Calculated properties

[r2SCAN] NbMnRu2 (Fm-3m): compression modulus = 225 GPa
[HSE06] BiBSe3O9 (P21/c): theoretical E_g^dir = 4.81 eV, theoretical SOC-corrected band gap = 4.11 eV, theoretical minimum direct band gap with spin-orbit coupling = 4.16 eV
[r2SCAN] Co3Se8 (R-3): cell volume per atom = 18.1 Å³/atom
[r2SCAN] NbFeIrZn (F-43m), 193Ir Mössbauer effect: δ_IS (Ir, rel. to Ir metal) = 1.04 mm/s
[r2SCAN] SrCuSn3 (I4mm): shortest Cu–Sn distance = 2.57 Å, shortest Sr–Sn distance = 3.57 Å
[r2SCAN] SrPtAuSb2 (P21/m): g(E_F) = 0.27 per eV per atom
[r2SCAN+rVV10] C15H9BrCl2O (P-1): shortest C–H distance = 1.08 Å, shortest C–O distance = 1.23 Å, NN C–C separation = 1.35 Å, shortest C–Cl distance = 1.72 Å, shortest C–Br distance = 1.89 Å
[r2SCAN] Mg5Ir4Sn (C2/m): theoretical band-gap energy = 0.00 eV
[r2SCAN] Sr2AgAuP2 (P-6m2): 4d-projected local density of states at the Fermi level per eV per strontium atom = 0.003, 4d-projected local density of states at the Fermi level per eV per silver atom = 0.004, 5d-projected local density of states at the Fermi level per eV per gold atom = 0.008, 3p-projected local density of states at the Fermi level per eV per phosphorus atom = 0.021
[r2SCAN+rVV10] C2H16N4O18P2U2 (P-1): shortest H–O distance = 0.97 Å, shortest N–H distance = 1.02 Å, shortest H–C distance = 1.09 Å, shortest N–O distance = 1.21 Å, shortest H–P distance = 1.40 Å, shortest P–O distance = 1.53 Å
[r2SCAN+rVV10] Cs2CuCl3 (C2/c): theoretical E_g^dir = 3.02 eV
[r2SCAN] Nb3Fe8Ir (P3m1): magnetic moment = 1.52 Bohr magnetons per atom
[r2SCAN+rVV10] BaMg2Bi2 (Fddd): ΔE_f = -0.70 eV per atom
[r2SCAN] Gd3ScO6 (Cmc21): electron effective mass for density of states calculations = 4.8 m_e, conduction-band effective DOS at 300 K = 2.6e+20 cm^-3, gap to the next-higher conduction band in the same spin channel = 0.37 eV, hole effective mass m_h* = 3.0 m_e, m_dh* = 4.7 m_e, effective density of states in the valence band at 300 K = 2.5e+20 cm^-3
[r2SCAN+rVV10] simple cubic Sb: ΔE_f = 0.05 eV per atom; vs experiment: Sb (amorphous, IV, explosive): formation enthalpy = 2.54 kcal/mol (298 K, relative to crystalline Sb III)
[r2SCAN] Ca2NbPt3Ge4 (P-4m2): ΔE_f = -0.76 eV per atom
[r2SCAN] MoRhIr4 (Cmmm): ρλ along the worst axis = 12.7 ×10⁻¹⁶ Ω m²
[r2SCAN+U] K2FeF5 (Pnma): avg. Bader vol. (K) = 18.8 Å^3, avg. Bader vol. (Fe) = 7.2 Å^3, avg. Bader vol. (F) = 14.9 Å^3
[r2SCAN] Ca2Rh3O8 (C2/m): CBM effective mass = 6.40 m_e
[r2SCAN+rVV10] Fr8Sb2Te (Immm): 5p-projected electron count per Te site in the occupied bands = 5.3, occupied Te 5p band centre relative to the VBM = -1.86 eV
[r2SCAN] Y2Co2NiB6 (Cmmm): EFG tensor eigenvalue V_zz for Y = 5.47 ×10²¹ V/m², η of the EFG at Y = 0.71, EFG tensor eigenvalue V_zz for Co = 1.35 ×10²¹ V/m², η of the EFG at Co = 0.43, Co quadrupolar coupling magnitude = 13.7 MHz, highest ν_NQR(Co) = 2.87 MHz
[r2SCAN] Mg3In4Sn (C2/m), 119Sn Mössbauer effect: δ(Sn) relative to CaSnO3 or SnO2 = 2.49 mm/s, Sn quadrupole splitting = 1.68 mm/s, EFG tensor eigenvalue V_zz for Sn = -18.3 ×10²¹ V/m², η of the EFG at Sn = 0.84
[r2SCAN] AgAu2Zn6 (C2/m): reflectivity for light of wavelength 450 nm = 72 %, reflectivity for light of wavelength 550 nm = 71 %, reflectivity for light of wavelength 633 nm = 71 %, reflectivity for light of wavelength 650 nm = 72 %
[r2SCAN+rVV10] FeTa2Se6 (C2/m): g(E_F) = 0.17 per eV per atom